| crystal | symmetry | case | theory | result |
|---|---|---|---|---|
| Ca-Pd-Bi compound Ca6PdBi2 | P-62m | (10-10) facet, d_slab = 14.5 Å | r²SCAN | calculated band-gap energy 0.00 eV |
| TiCr6P4 (titanium chromium phosphide) | P-6m2 | - | PET-OMat-S (machine-learned potential) | Hill shear modulus 88.65 GPa; Young's modulus (Voigt–Reuss–Hill average) 229.2 GPa; second-order elastic constant C11 299.0 GPa; second-order elastic constant C12 173.1 GPa; second-order elastic constant C13 124.7 GPa; second-order elastic constant C33 242.3 GPa |